Q: What does r2SCAN give for an O atom (bonded to 4 Ga; 3.09 Å from the defect) at an O vacancy holding one H (charge -1; as H on metal; the missing O was bonded to 3 Ga; nearest metals Ga at 1.7 Å, Ga at 1.8 Å, Ga at 2.5 Å, Ga at 3.0 Å and Ga at 3.7 Å) in Ga2O3 in the amorphous phase (remark: such values missed their lab check; a learned potential made the glass; metals trap two of the electrons, and in HSE06 such forms are almost never as stable as charge +1)?
A: The quadrupole coupling C_Q of ¹⁷O is -3.21 MHz and the field-gradient asymmetry η is 0.85.

Q: What does HSE06 on r2SCAN geometries give for an O atom (bonded to 2 In and 2 Zn; 3.43 Å from the defect) at interstitial H (charge +1; as a hydroxyl; nearest metals Zn at 2.6 Å, In at 2.6 Å, In at 2.7 Å, Zn at 2.9 Å and Zn at 3.1 Å) in amorphous InGaZnO4 of low density (5.24 g/cm³) (remark: such values missed their lab check; a learned potential made the glass)?
A: The quadrupole coupling C_Q of ¹⁷O is 2.14 MHz.

Q: What does LAK on r2SCAN geometries give for an O atom (bonded to 4 In; 2.67 Å from the defect) at an O vacancy (charge +2; the missing O was bonded to 1 In and 3 Zn; nearest metals Zn at 2.2 Å, Zn at 2.6 Å, In at 2.7 Å, Zn at 2.7 Å and Zn at 3.3 Å) in amorphous 3:1:1 indium-gallium-zinc oxide (remark: such values missed their lab check; a learned potential made the glass)?
A: The quadrupole coupling C_Q of ¹⁷O is 3.62 MHz.

Task: estimate the LAK on r2SCAN geometries result for an O atom (bonded to 1 Ga and 2 Zn at 1.87 to 1.90 Å) in amorphous 1:1:2 indium-gallium-zinc oxide (defect-free, quenched sample 6) (remark: such values missed their lab check; a learned potential made the glass).
Answer: quadrupole coupling C_Q of ¹⁷O 4.48 MHz

Q: What does HSE06 on r2SCAN geometries give for an O atom (bonded to 2 In, 1 Ga and 1 Zn at 1.91 to 2.20 Å) in amorphous In-Ga-Zn oxide (In:Ga:Zn = 2:1:1) (defect-free, quenched sample 1) (remark: such values missed their lab check; a learned potential made the glass; the sign means little, as η is near 1)?
A: The quadrupole coupling C_Q of ¹⁷O is -1.20 MHz.

Q: What does LAK on r2SCAN geometries give for an O atom (bonded to 3 In and 1 Zn; 3.58 Å from the defect) at an O vacancy (charge 0; the missing O was bonded to 3 In; nearest metals In at 2.0 Å, In at 2.1 Å, In at 2.3 Å, In at 2.9 Å and Zn at 3.2 Å) in amorphous 10:1:1 indium-gallium-zinc oxide (remark: such values missed their lab check; a learned potential made the glass; it may ionize in a larger cell)?
A: The quadrupole coupling C_Q of ¹⁷O is 3.19 MHz.

Q: What does r2SCAN give for an O atom (bonded to 3 Ga; 3.38 Å from the defect) at interstitial H (charge +1; as a hydroxyl; nearest metals In at 2.5 Å, Ga at 2.5 Å, In at 2.6 Å, Ga at 3.0 Å and Ga at 3.0 Å) in amorphous 1:2:1 indium-gallium-zinc oxide (remark: such values missed their lab check; a learned potential made the glass; includes a lasting rearrangement of the glass)?
A: The quadrupole coupling C_Q of ¹⁷O is 5.24 MHz and the field-gradient asymmetry η is 0.27.

Q: What does HSE06 on r2SCAN geometries give for an O atom (bonded to 1 Ga and 2 Zn at 1.83 to 1.96 Å) in amorphous 1:3:6 indium-gallium-zinc oxide (defect-free, quenched sample 2) (remark: such values missed their lab check; a learned potential made the glass)?
A: The quadrupole coupling C_Q of ¹⁷O is 3.79 MHz.

Task: estimate the r2SCAN result for an O atom (bonded to 2 In and 2 Zn; 2.46 Å from the defect) (the higher in coupling of 2 such) at interstitial H (charge -1; as H on metal; nearest metals In at 1.8 Å, Zn at 1.8 Å, In at 2.8 Å, Zn at 2.8 Å and Zn at 3.0 Å) in amorphous 3:1:2 indium-gallium-zinc oxide (remark: such values missed their lab check; a learned potential made the glass; usually not the lowest form at this charge; includes a lasting rearrangement of the glass).
Answer: quadrupole coupling C_Q of ¹⁷O 3.40 MHz and field-gradient asymmetry η 0.53

Task: estimate the r2SCAN result for an O atom (bonded to 3 Ga; 3.75 Å from the defect) at interstitial H (charge +1; as a hydroxyl; nearest metals Ga at 2.4 Å, Zn at 2.5 Å, Zn at 2.5 Å, Ga at 2.7 Å and Ga at 2.8 Å) in amorphous Ga-Zn oxide (Ga:Zn = 2:1) (remark: such values missed their lab check; a learned potential made the glass).
Answer: quadrupole coupling C_Q of ¹⁷O 6.09 MHz and field-gradient asymmetry η 0.13

Task: estimate the r2SCAN result for an O atom (bonded to 2 In and 1 Ga; 3.03 Å from the defect) at interstitial H (charge -1; as a hydroxyl; nearest metals Ga at 2.3 Å, Ga at 2.8 Å, In at 2.9 Å, Zn at 2.9 Å and In at 3.3 Å) in amorphous 2:2:1 indium-gallium-zinc oxide (remark: such values missed their lab check; a learned potential made the glass; metals trap two of the electrons, and in HSE06 such forms are almost never as stable as charge +1; includes a lasting rearrangement of the glass).
Answer: quadrupole coupling C_Q of ¹⁷O 5.86 MHz and field-gradient asymmetry η 0.45

Task: estimate the HSE06 on r2SCAN geometries result for an O atom (bonded to 1 In and 3 Zn; 2.74 Å from the defect) at interstitial H (charge +1; as a hydroxyl; nearest metals Zn at 2.3 Å, In at 2.6 Å, In at 2.7 Å, In at 2.8 Å and In at 2.9 Å) in amorphous In-Ga-Zn oxide (In:Ga:Zn = 5:1:3) (remark: such values missed their lab check; a learned potential made the glass).
Answer: quadrupole coupling C_Q of ¹⁷O -1.97 MHz